Na5Fe3O8 (P1) by r2SCAN+U => mean atomic volume 12.5 Å³ per atom
RbBrCl2 (P4/mmm) by DFT-r2SCAN => mean atomic volume 36.8 Å³ per atom